- m-HfO2, arsenic atom occupying an oxygen lattice site (As_O), on the O site with 3 Hf neighbours at a mean 2.08 Å, net spin 0 μB at charge +3 and 1 μB at charge +2, in a metastable form at charge +3: r2SCAN (remark: it has rearranged away from the named sites; one charge is never the lowest (negative U); the host also self-traps holes; such values missed their lab check) emission linewidth at 0 K for hole capture by the +2 charge state 0.40 eV